Calculated properties

According to HSE06 hybrid DFT, a pair made of a Mg-for-Zr substitution and a N-for-O substitution in baddeleyite (ZrO2) (minimum-energy configuration at every charge state) (remark: the supercell may bias an open shell's anisotropy; not checked against measurements) has a minimum principal component of the elastic dipole tensor, charge state +2, Fermi level at the valence band maximum (positive for expansion) of 3.2 eV, a middle principal elastic dipole moment at charge +2, Fermi level at VBM (sign convention: positive expands the crystal) of 7.8 eV and a P_max(q = +2, EF = E_VBM), largest eigenvalue of the elastic dipole tensor (positive = expansion) of 10.6 eV. According to HSE06 hybrid DFT, a pair made of a Sc-for-La substitution and a La vacancy defect in hexagonal La2O3 (most stable configuration on the diffusion path) (remark: a rival form or path lies close; not checked against measurements) has a minimum principal component of the elastic dipole tensor, charge state -3, Fermi level at the valence band maximum (positive for expansion) of -0.3 eV, a middle principal elastic dipole moment at charge -3, Fermi level at VBM (sign convention: positive expands the crystal) of 3.2 eV and a P_max(q = -3, EF = E_VBM), largest eigenvalue of the elastic dipole tensor (positive = expansion) of 3.9 eV. According to DD-r²SCAN, the Sn–vacancy pair in diamond (C) (minimum-energy configuration at every charge state) has an algebraically smallest eigenvalue of Pij, the elastic dipole tensor, in the 0 charge state (positive if the crystal expands) of 2.0 eV, a median of the three elastic dipole tensor eigenvalues for the defect with charge 0 (positive when the crystal tends to expand) of 44.6 eV and a largest principal value of the elastic dipole tensor in charge state 0 (positive for lattice expansion) of 44.6 eV. At the HSE06 hybrid DFT level, a pair made of a La-for-Hf substitution and a Sn-for-Hf substitution in baddeleyite-type HfO2 (minimum-energy configuration at every charge state) (remark: not checked against measurements) shows a minimum principal component of the elastic dipole tensor, charge state -1, Fermi level at the valence band maximum (positive for expansion) of 13.2 eV, a middle principal elastic dipole moment at charge -1, Fermi level at VBM (sign convention: positive expands the crystal) of 18.3 eV and a P_max(q = -1, EF = E_VBM), largest eigenvalue of the elastic dipole tensor (positive = expansion) of 30.8 eV. According to DD-r²SCAN, a pair made of a C-for-N substitution and a C-for-N substitution in Si2N2O in Cmc21, No. 36 (minimum-energy configuration at every charge state) (remark: the supercell may bias an open shell's anisotropy; not checked against measurements) has a minimum principal component of the elastic dipole tensor, charge state -1, Fermi level at the valence band maximum (positive for expansion) of 7.6 eV, a middle principal elastic dipole moment at charge -1, Fermi level at VBM (sign convention: positive expands the crystal) of 10.4 eV and a P_max(q = -1, EF = E_VBM), largest eigenvalue of the elastic dipole tensor (positive = expansion) of 15.2 eV. At the HSE06 hybrid DFT level, a pair made of an As-for-Si substitution and a Cl-for-C substitution in 4H-SiC (minimum-energy configuration at every charge state) (remark: not checked against measurements) shows a minimum principal component of the elastic dipole tensor, charge state +2, Fermi level at the valence band maximum (positive for expansion) of 14.6 eV, a middle principal elastic dipole moment at charge +2, Fermi level at VBM (sign convention: positive expands the crystal) of 23.2 eV and a P_max(q = +2, EF = E_VBM), largest eigenvalue of the elastic dipole tensor (positive = expansion) of 26.5 eV. At the r2SCAN meta-GGA level, F on O's site next to Zr on Sc's site in cubic Sc2O3 in Ia-3 (in its lowest form at each charge) (remark: not checked against measurements) shows an algebraically smallest eigenvalue of Pij, the elastic dipole tensor, in the 0 charge state (positive if the crystal expands) of 6.3 eV, a median of the three elastic dipole tensor eigenvalues for the defect with charge 0 (positive when the crystal tends to expand) of 8.6 eV and a largest principal value of the elastic dipole tensor in charge state 0 (positive for lattice expansion) of 9.5 eV. According to r2SCAN meta-GGA, a pair made of a Ca-for-Al substitution and an Y-for-Al substitution in α-Al2O3 in R-3c, No. 167 (minimum-energy configuration at every charge state) (remark: not checked against measurements) has a minimum principal component of the elastic dipole tensor, charge state -1, Fermi level at the valence band maximum (positive for expansion) of 20.5 eV, a middle principal elastic dipole moment at charge -1, Fermi level at VBM (sign convention: positive expands the crystal) of 48.8 eV and a P_max(q = -1, EF = E_VBM), largest eigenvalue of the elastic dipole tensor (positive = expansion) of 51.4 eV. According to HSE06 hybrid DFT, interstitial Sb in zinc-blende GaAs in F-43m (in the lowest form on its migration path) (remark: a rival form or path lies close; the same calculation in r2SCAN missed its lab check) has a minimum principal component of the elastic dipole tensor, charge state +1, Fermi level at the valence band maximum (positive for expansion) of 11.9 eV, a middle principal elastic dipole moment at charge +1, Fermi level at VBM (sign convention: positive expands the crystal) of 15.2 eV and a P_max(q = +1, EF = E_VBM), largest eigenvalue of the elastic dipole tensor (positive = expansion) of 26.3 eV. According to HSE06 hybrid DFT, a pair made of a Zr-for-Y substitution and an Y vacancy defect in cubic Y2O3 in Ia-3, No. 206 (most stable configuration on the diffusion path) (remark: a rival form or path lies close; not checked against measurements) has a minimum principal component of the elastic dipole tensor, charge state -2, Fermi level at the valence band maximum (positive for expansion) of -1.9 eV, a middle principal elastic dipole moment at charge -2, Fermi level at VBM (sign convention: positive expands the crystal) of 1.8 eV and a P_max(q = -2, EF = E_VBM), largest eigenvalue of the elastic dipole tensor (positive = expansion) of 9.9 eV. According to DD-r²SCAN, a pair made of a Be-for-Al substitution and a Si-for-Al substitution in wurtzite AlN in P63mc, No. 186 (minimum-energy configuration at every charge state) (remark: not checked against measurements) has a minimum principal component of the elastic dipole tensor, charge state +1, Fermi level at the valence band maximum (positive for expansion) of -11.9 eV, a middle principal elastic dipole moment at charge +1, Fermi level at VBM (sign convention: positive expands the crystal) of -11.9 eV and a P_max(q = +1, EF = E_VBM), largest eigenvalue of the elastic dipole tensor (positive = expansion) of 2.3 eV. At the DD-r²SCAN level, a Hg-for-Ge substitution in rutile GeO2 in P42/mnm, No. 136 (minimum-energy configuration at every charge state) (remark: the supercell may bias an open shell's anisotropy; not checked against measurements) shows a minimum principal component of the elastic dipole tensor, charge state -1, Fermi level at the valence band maximum (positive for expansion) of 17.7 eV, a middle principal elastic dipole moment at charge -1, Fermi level at VBM (sign convention: positive expands the crystal) of 29.0 eV and a P_max(q = -1, EF = E_VBM), largest eigenvalue of the elastic dipole tensor (positive = expansion) of 35.7 eV. At the HSE06 hybrid DFT level, a pair made of a S-for-N substitution and an interstitial F atom in alpha-GaN (minimum-energy configuration at every charge state) (remark: not checked against measurements) shows an algebraically smallest eigenvalue of Pij, the elastic dipole tensor, in the 0 charge state (positive if the crystal expands) of 23.2 eV, a median of the three elastic dipole tensor eigenvalues for the defect with charge 0 (positive when the crystal tends to expand) of 24.3 eV and a largest principal value of the elastic dipole tensor in charge state 0 (positive for lattice expansion) of 26.1 eV. At the r2SCAN meta-GGA level, a pair made of Au at a substitutional site and In at a substitutional site in c-Si (minimum-energy configuration at every charge state) (remark: the spin is unsure) shows an algebraically smallest eigenvalue of Pij, the elastic dipole tensor, in the 0 charge state (positive if the crystal expands) of 1.4 eV, a median of the three elastic dipole tensor eigenvalues for the defect with charge 0 (positive when the crystal tends to expand) of 12.2 eV and a largest principal value of the elastic dipole tensor in charge state 0 (positive for lattice expansion) of 12.2 eV. According to DD-r²SCAN, a Co-for-Al substitution in rhombohedral LaAlO3 (minimum-energy configuration at every charge state) (remark: rough, as the host's stress is far from linear; not checked against measurements) has an algebraically smallest eigenvalue of Pij, the elastic dipole tensor, in the 0 charge state (positive if the crystal expands) of 0.5 eV, a median of the three elastic dipole tensor eigenvalues for the defect with charge 0 (positive when the crystal tends to expand) of 1.2 eV and a largest principal value of the elastic dipole tensor in charge state 0 (positive for lattice expansion) of 1.2 eV. According to DD-r²SCAN, a pair made of an Al-for-Si substitution and a N-for-O substitution in α-quartz SiO2 in P3221, No. 154 (minimum-energy configuration at every charge state) (remark: the pair may not be bound; the supercell may bias an open shell's anisotropy; not checked against measurements) has a minimum principal component of the elastic dipole tensor, charge state -1, Fermi level at the valence band maximum (positive for expansion) of 1.0 eV, a middle principal elastic dipole moment at charge -1, Fermi level at VBM (sign convention: positive expands the crystal) of 1.7 eV and a P_max(q = -1, EF = E_VBM), largest eigenvalue of the elastic dipole tensor (positive = expansion) of 5.6 eV. According to DD-r²SCAN, a pair made of an In-for-Ga substitution and an O interstitial in beta-Ga2O3 (minimum-energy configuration at every charge state) (remark: the pair may not be bound; not checked against measurements) has an algebraically smallest eigenvalue of Pij, the elastic dipole tensor, in the 0 charge state (positive if the crystal expands) of 14.9 eV, a median of the three elastic dipole tensor eigenvalues for the defect with charge 0 (positive when the crystal tends to expand) of 21.0 eV and a largest principal value of the elastic dipole tensor in charge state 0 (positive for lattice expansion) of 22.3 eV. At the r2SCAN meta-GGA level, an interstitial He atom in zircon-type HfSiO4 (most stable configuration on the diffusion path) (remark: not checked against measurements) shows an algebraically smallest eigenvalue of Pij, the elastic dipole tensor, in the 0 charge state (positive if the crystal expands) of 0.4 eV, a median of the three elastic dipole tensor eigenvalues for the defect with charge 0 (positive when the crystal tends to expand) of 2.1 eV and a largest principal value of the elastic dipole tensor in charge state 0 (positive for lattice expansion) of 6.7 eV. According to GGA-PBEsol, the Zn–vacancy pair in fcc Pt (most stable configuration on the diffusion path) (remark: a rival form or path lies close; this method missed its lab check) has an algebraically smallest eigenvalue of Pij, the elastic dipole tensor (positive if the crystal expands) of -15.5 eV, an intermediate eigenvalue of the elastic dipole tensor (positive for lattice expansion) of -15.3 eV and an elastic dipole tensor, max. principal value (> 0 for expansion) of -15.3 eV.